DFT results

Formula & Space group & Case & Functional & Result \\
\hline
La2Ni2In & Pbam & (110) surface, no spin & r2SCAN meta-GGA & workfunction 3.3 eV \\
Ti2OSe2 & P-3m1 & - & r²SCAN+rVV10 & volume per atom 17 Å³/atom \\
intermetallic Th5Pt4Cd & P4/mbm & - & HSE06 hybrid DFT & calculated energy band gap 0.0 eV \\
barium cobalt indium oxide (BaCoInO4) & I4/mcm & - & r²SCAN+U & theoretical density 5.05 g/cm^3; energy relative to competing phases 192 meV atom⁻¹ \\
MnCu4C2S2 & P1 & - & r²SCAN+rVV10 & volume per atom 14 Å³/atom \\
YSn & Cmcm & - & r2SCAN meta-GGA & magnetic moment per atom 0.0 Bohr magnetons per atom \\
chromium ruthenium oxide (CrRuO4) & I41md & - & r²SCANh & calculated energy band gap 0.6 eV \\
thorium manganese aluminum germanide (ThMn2AlGe) & I4mm & - & r2SCAN meta-GGA & shear modulus G 57 GPa; Young's modulus 140 GPa \\